formula, symmetry, functional, result
C12H8Cl2CuN4, P21/c, r²SCAN+rVV10, magnetic moment 0.0 μB/atom
Ac4CeN5, I4, r²SCAN, magnetic moment 0.0 μB/atom
Fe2(C2O4)(HPO4)2·2H2O, P-1, r²SCAN+U+rVV10, formation enthalpy -1.6 eV per atom
Ba2Ga5Sn3, C2/c, r²SCAN, formation enthalpy -0.5 eV per atom